O1 Zn1, point defect Cr$_\text{Zn}$, charge +1, spin 3/2, about Cs symmetry, nucleus: Cr with 4 O at 1.88 to 1.92 Å, part of the defect and with the most spin by r2SCAN on HSE06 geometries (remark: transition-metal guests' couplings missed their lab check; the orbital term is left out, and may be large; in a test radical the isotropic part was over 25% off the all-electron value) → isotropic component of the chromium-53 hyperfine tensor 23.9 MHz, axial part (A∥ − A$_{iso}$)/2 of the ⁵³Cr hyperfine tensor 3.64 MHz